Calculated properties

Calculations on CuGeSbS4 [R3c] with optB86b-vdW yield a net spin moment of 0.0 μB/atom.

With r2SCAN+U+rVV10, we obtain for monoclinic Ta2MoO7 [C2/c, #15] (remark: the magnetic order is undecided) a net spin moment of 0.2 μB/atom.

With r²SCAN, we obtain for trigonal Ti3Mn3FePd9 [P-3m1, #164] (remark: the magnetic order is undecided) a net spin moment of 0.0 μB/atom.

With r²SCAN, we obtain for rhombohedral In3Ti2N5 [R3m, #160] a net spin moment of 0.0 μB/atom.

Calculations on orthorhombic Cr5B2 [Pmmn, #59] with r²SCAN yield a net spin moment of 0.0 μB/atom.

Calculations on monoclinic Mn2MoF7 [C2, #5] with r²SCAN yield a net spin moment of 0.0 μB/atom.

With r²SCAN, we obtain for tetragonal CoGeS3 [P42/mnm, #136] a net spin moment of 0.0 μB/atom.

Calculations on La2Ti2O7 [Cmc21] with r²SCAN yield a net spin moment of 0.0 μB/atom.